With r²SCAN ΔSCF on r²SCAN+rVV10 geometries, we obtain for a surface Al atom (bonded to 3 N, and to O of the adsorbate; level with the adsorbate-free surface's top heavy atom; Al-N 1.78 to 1.92 Å, Al-adsorbate O 1.82 Å) beside intact adsorbed W(CO)6 on bare AlN(10-10) (coverage 1.08 per nm²) (remark: its lab check passed, but had no case like this; at best metastable, as a reacted form is lower; a bond of the surface opens) an Al 2p3/2 BE shift from the substrate signal of 0.06 eV, an initial-state contribution to the Al 2p3/2 core-level shift relative to the substrate peak of -0.11 eV and an Al 2p3/2 final-state shift vs. the substrate line of 0.17 eV.

Calculations on a surface Al atom (bonded to 3 O, and to N of the adsorbate; 0.6 Å above the adsorbate-free surface's top heavy atom) beside the adsorbed product of the step NH3 → NH2* + H* (NH3 dissociates at a bond to H) on bare α-Al2O3(0001) (coverage 0.73 per nm²) with PBEsol ΔSCF on r²SCAN+rVV10 geometries (remark: the product may have lower forms) yield an Al 2p3/2 BE shift from the substrate signal of -0.48 eV.